## dried amorphous SiO2, with strained, exposed Si and 1.4 free OH per nm², B atom (in BF2; bonded to 2 F, and to O of the surface) of reacted BF3 (split into BF2 (on O) and F (on Si)), coverage 0.69 per nm²
r2SCAN on r2SCAN+rVV10 geometries results
remark: one small patch, and a learned potential made the glass; the surface is metastable, as it has a lower form; other products may be lower
Bader charge of B (ground state): 2.43 e
Bader charge of B (with the core hole, counting its charge): 2.36 e
adsorbate's gain of Bader electrons with the core hole (which overstates the charge transfer): 0.52

## 4H-SiC [P63mc], B on Si's site next to interstitial O, 4H polytype, charge -1, on the Si site with 4 C at 1.89 to 1.90 Å, atom: B with 1 O at 1.43 Å and 3 C at 1.73 to 1.75 Å, part of the defect
r2SCAN meta-GGA results
Bader charge of B (ground state): 1.89 e

## Si [Fd-3m, #227], Si-site B at the (111) ISF, charge -1
r2SCAN (VASP) results
Bader charge of B (on the site nearest the fault plane): -1.1 e
shortest B-Si distance (on the site nearest the fault plane): 2.084 Å
displacement of B off its site (on the site nearest the fault plane): 0.00 Å
Bader charge of B (far from the fault): -1.2 e
shortest B-Si distance (far from the fault): 2.084 Å
displacement of B off its site (far from the fault): 0.00 Å

## Ni3Si [Pm-3m], B trapped at a vacancy of Ni, B next to 8 Ni and 4 Si
r2SCAN meta-GGA results
Bader charge of B: -0.21 e
Bader volume of B: 8.3 Å³

## h-BN [P63/mmc], vacancy of B next to a vacancy of N, at the measured lattice, charge 0, atom: B with 3 N at 1.45 to 1.54 Å, 2.1 Å from the defect
r2SCAN meta-GGA results
Bader charge of B (ground state): 2.18 e
change in the Bader charge of B (from the perfect crystal): -0.04 e

## Ti2AlC [P6_3/mmc, #194], boron trapped by the titanium vacancy, B next to 3 C
r2SCAN meta-GGA results
Bader charge of B: 1.51 e
Bader volume of B: 4.5 Å³

## TiSi2 [Fddd, #70], boron on the silicon sublattice at the (001) stacking fault, with a shift of 1/4[110], axes b < a < c
r2SCAN meta-GGA results
Bader charge of B (on the site nearest the fault plane): -0.93 e
distance from B to its nearest atom (on the site nearest the fault plane): 2.268 Å
Bader charge of B (far from the fault): -0.90 e
distance from B to its nearest atom (far from the fault): 2.349 Å
relaxation volume (far from the fault): -5.9 Å³

## adsorbate-free W (110) facet, B atom (in BH3; bonded to 3 H, and to 3 W of the surface) of reacted B2H6 (split into BH3 (on W), BH2 (on W) and H (on W)), coverage 0.88 per nm²
r2SCAN on r2SCAN+rVV10 geometries results
remark: other products may be lower
Bader charge of B (ground state): 0.79 e
Bader charge of B (with the core hole, counting its charge): -0.63 e
adsorbate's gain of Bader electrons with the core hole (which overstates the charge transfer): 0.99

## Pt [Fm-3m, #225], B interstitial at the (111) coherent twin boundary
r2SCAN meta-GGA results
Bader charge of B (on the lowest site in the fault): 0.61 e
distance from B to its nearest atom (on the lowest site in the fault): 2.084 Å
Bader charge of B (far from the fault): 0.65 e
distance from B to its nearest atom (far from the fault): 2.077 Å
relaxation volume (far from the fault): 9.2 Å³

## bare CoSi2(111), ending in a Si-Co-Si trilayer, B atom (in B2H5; bonded to 4 H and B) of reacted B2H6 (split into B2H5 (on Co and Si) and H (on Co)), coverage 0.91 per nm²
r2SCAN on r2SCAN+rVV10 geometries results
remark: other products may be lower
Bader charge of B (ground state): 1.79 e
Bader charge of B (with the core hole, counting its charge): -0.20 e
adsorbate's gain of Bader electrons with the core hole (which overstates the charge transfer): 0.80

## Co [Fm-3m, #225], point defect B_i, ferromagnetic, most stable site, B next to 6 Co
RPBE results
Bader charge of B: -0.30 e
Bader volume of B: 6.8 Å³
magnetic moment of B: 0.13 μB
change in total magnetic moment from the perfect crystal: -2.6 μB

## clean (010) face of orthorhombic NiSi (Pnma, shortest axis b), B atom (in B2H5; bonded to 4 H and B) of reacted B2H6 (split into B2H5 (on Ni and Si) and H (on Si)), coverage 0.89 per nm²
r2SCAN on r2SCAN+rVV10 geometries results
remark: the thin slab distorts; the surface is metastable, as it has a lower form; other products may be lower
Bader charge of B (ground state): 1.80 e
Bader charge of B (with the core hole, counting its charge): -0.18 e
adsorbate's gain of Bader electrons with the core hole (which overstates the charge transfer): 0.83

## RuAl [Pm-3m], B trapped at a vacancy of Ru, B next to 7 Ru and 1 Al, one Al atom moved from its own site to a site of Ru
r2SCAN meta-GGA results
Bader charge of B: -0.21 e
Bader volume of B: 8.8 Å³

## WSi2 [I4/mmm, #139], diffusion of interstitial boron, at the highest saddle for diffusion along [001], B next to 4 Si and 2 W
r2SCAN meta-GGA results
Bader charge of B: -1.53 e
Bader volume of B: 10.2 Å³

## amorphous HfO2 between TiN(001) electrodes with 5.2 more O per nm², added B atom (bonded to 3 O at 1.36 to 1.42 Å; 2.4 Å into the amorphous HfO2 from the electrode's outer plane) at interstitial B (2.4 Å into the amorphous HfO2 from the electrode's outer plane) in a stack
r2SCAN meta-GGA results
remark: one small model of the interface; the stack has a lower, rebuilt form; includes a wider rearrangement of the stack
Bader charge of B (ground state): 2.42 e
gain of electrons on the atom with a core hole (in the bands within about 1 eV of the Fermi level): 0.15

## TiN(100) (clean surface), B atom (bonded to 3 Cl, and to N of the surface) of intact adsorbed BCl3, coverage 0.86 per nm²
r2SCAN on r2SCAN+rVV10 geometries results
Bader charge of B (ground state): 2.04 e
Bader charge of B (with the core hole, counting its charge): 0.69 e
adsorbate's gain of Bader electrons with the core hole (which overstates the charge transfer): 1.21

## CoAl [Pm-3m, #221], boron trapped by the aluminum vacancy, B next to 8 Co and 6 Al
r2SCAN meta-GGA results
remark: run without spin, though r2SCAN would give the crystal moments
Bader charge of B: -0.32 e
Bader volume of B: 9.3 Å³

## Ru [P63/mmc], B trapped at a vacancy, B next to 8 Ru
r2SCAN meta-GGA results
Bader charge of B: -0.13 e
Bader volume of B: 9.2 Å³

## sinoite (Si2N2O), B_Si–P_Si, charge 0, atom: B with 3 N at 1.48 to 1.49 Å, part of the defect
r2SCAN meta-GGA results
Bader charge of B (ground state): 2.25 e

## gaseous boron tribromide (BBr3), B atom (bonded to 3 Br), isolated molecule
r2SCAN on r2SCAN+rVV10 geometries results
Bader charge of B (ground state): 1.73 e
Bader charge of B (with the core hole, counting its charge): 0.07 e

## wurtzite GaN [P6_3mc, #186], B_Ga–Ga_i, charge +1, atom: B with 1 N at 1.27 Å and 4 Ga at 1.93 to 2.46 Å, part of the defect
r2SCAN meta-GGA results
Bader charge of B (ground state): 0.89 e

## adsorbate-free cubic-phase TaN(100) with structural distortion, B atom (in B2H6; bonded to 4 H, and to Ta of the surface) of reacted B2H6 (rearranged), coverage 0.65 per nm²
r2SCAN on r2SCAN+rVV10 geometries results
remark: the thin slab distorts; the surface is metastable, as it has a lower form; other products may be lower
Bader charge of B (ground state): 1.77 e
Bader charge of B (with the core hole, counting its charge): -0.06 e
adsorbate's gain of Bader electrons with the core hole (which overstates the charge transfer): 0.50

## adsorbate-free Ir (111) facet, B atom (bonded to 3 Cl, and to Ir of the surface) of intact adsorbed BCl3, coverage 0.98 per nm²
r2SCAN on r2SCAN+rVV10 geometries results
remark: at best metastable, as a reacted form is lower
Bader charge of B (ground state): 1.49 e
Bader charge of B (with the core hole, counting its charge): 0.28 e
adsorbate's gain of Bader electrons with the core hole (which overstates the charge transfer): 1.03

## β-Si3N4(0001) with 6.0 NH2 and 6.0 NH per nm², B atom (in B2H5; bonded to 3 H and B, and to N of the surface; one of 2 alike) of the adsorbed product of the step N-H* + B2H6 → N-B2H5* + H2, coverage 0.67 per nm²
r2SCAN on r2SCAN+rVV10 geometries results
remark: the product may have lower forms
Bader charge of B (ground state): 1.90 e
Bader charge of B (with the core hole, counting its charge): 0.24 e
adsorbate's gain of Bader electrons with the core hole (which overstates the charge transfer): 0.57

## TiAl3 [I4/mmm, #139], diffusion of interstitial boron, at the highest saddle for diffusion within the (001) plane, B next to 4 Al and 2 Ti
r2SCAN meta-GGA results
Bader charge of B: -2.68 e
Bader volume of B: 18.3 Å³

## one additional B atom incorporated in an amorphous Ta2N matrix, in one cell, at the most stable site, with nearby atoms Ta 2.18, Ta 2.21, Ta 2.29, Ta 2.33, Ta 2.40, Ta 2.62 Å away
r2SCAN meta-GGA results
remark: a learned potential made the glass
Bader charge of B: -1.49 e
rough partial volume of B: 3.7 Å³
largest displacement of a host atom (one of Ta): 0.30 Å

## InGaZnO4 (amorphous, bare surface), B atom (bonded to 3 F, and to O of the surface) of intact adsorbed BF3, coverage 0.86 per nm²
r2SCAN on r2SCAN+rVV10 geometries results
remark: one small patch, and a learned potential made the glass
Bader charge of B (ground state): 2.45 e
Bader charge of B (with the core hole, counting its charge): 2.29 e
adsorbate's gain of Bader electrons with the core hole (which overstates the charge transfer): 0.46

## hydroxylated monoclinic HfO2 (-111) facet with 2.3 terminal OH and 2.3 μ-OH groups per nm², B atom (in B2H6; bonded to 3 H, and to O of the surface) of reacted B2H6 (rearranged), coverage 0.76 per nm²
r2SCAN on r2SCAN+rVV10 geometries results
remark: other products may be lower
Bader charge of B (ground state): 1.98 e
Bader charge of B (with the core hole, counting its charge): 0.58 e
adsorbate's gain of Bader electrons with the core hole (which overstates the charge transfer): 0.43

## wurtzite AlN [P63mc], B on Al's site next to a vacancy of N, charge +1, atom: B with 3 N at 1.53 Å, part of the defect
r2SCAN meta-GGA results
remark: the vacancy's electrons may be shared out unevenly
Bader charge of B (ground state): 2.15 e

## Mo(110) with one threefold-site O atom per two top-layer Mo atoms (2×1 periodicity), B atom (in BH3; bonded to 3 H, and to O and Mo of the surface) of reacted B2H6 (split into B2H5 (on Mo and O) and H (on Mo)), coverage 0.89 per nm²
r2SCAN on r2SCAN+rVV10 geometries results
remark: other products may be lower
Bader charge of B (ground state): 1.92 e
Bader charge of B (with the core hole, counting its charge): 0.53 e
adsorbate's gain of Bader electrons with the core hole (which overstates the charge transfer): 0.68